Computed values

Formula & System & Method & Remark & F$_{restoring}$ on MgF$_4$ at t = 8.98 fs [eV/Å] & F$_{restoring}$ on MgF$_4$ at t = 19.59 fs [eV/Å] & F$_{restoring}$ on MgF$_4$ at t = 28.74 fs [eV/Å] & F$_{restoring}$ on MgF$_4$ at t = 40.22 fs [eV/Å] & F$_{restoring}$ on MgF$_4$ at t = 54.34 fs [eV/Å] \\
\hline
MgO(100) with 2 F substituted for each O at 2.8 per nm², from the bare surface & recoil ejection of MgF4 from the surface, kick along the outward normal to the group MgF4 as a whole with ligands that it shared with its neighbours, which has 4 F-Mg bonds to the surface and whose Mg is outermost, 1.41 nm² cell at 0 K, one trajectory after a recoil of 17.76 eV & r2SCAN molecular dynamics & the fragment may still share charge with the slab where its flight was stopped & 5.34 & 4.93 & 4.04 & 3.14 & 2.28 \\